DFT results

According to PET-OMat-S (machine-learned potential), Sn3Ge7 in I-4m2, No. 119 has a modulus of rigidity (Hill average) of 27.45 GPa, an E_Hill of 69.09 GPa, a stiffness matrix element C11 of 89.59 GPa, a stiffness matrix element C12 of 18.67 GPa, a stiffness matrix element C13 of 34.58 GPa and a stiffness matrix element C33 of 74.06 GPa.
According to GAM, Hg3STe2 in P3m1, No. 156 has a modulus of rigidity (Hill average) of 9.47 GPa, an E_Hill of 25.66 GPa, a stiffness matrix element C11 of 40.61 GPa, a stiffness matrix element C12 of 27.46 GPa, a stiffness matrix element C13 of 18.16 GPa and a stiffness matrix element C33 of 56.96 GPa.
According to MACE-MPA-0 (machine-learned potential), AgMoCa2O6 in C2/m, No. 12 has a modulus of rigidity (Hill average) of 19.34 GPa, an E_Hill of 53.79 GPa, a Voigt-Reuss-Hill Poisson ratio ν_VRH of 0.390, a polycrystalline longitudinal sound velocity of 4.839 km s⁻¹, an aggregate shear-wave velocity VS of 2.052 km s⁻¹ and a Debye temperature from elastic constants of 288.4 K.
According to PET-OMat-S (machine-learned potential), Fe5Gd3O12 garnet has a modulus of rigidity (Hill average) of 66.11 GPa, an E_Hill of 172.0 GPa, a stiffness matrix element C11 of 235.8 GPa, a stiffness matrix element C12 of 98.23 GPa, a stiffness matrix element C44 of 64.39 GPa and a Voigt-Reuss-Hill Poisson ratio ν_VRH of 0.301. Experimentally, it has a C11 of 273.1 GPa (garnet, 298 K), a C12 of 125 GPa (garnet, 298 K) and a C44 of 74.1 GPa (garnet, 298 K).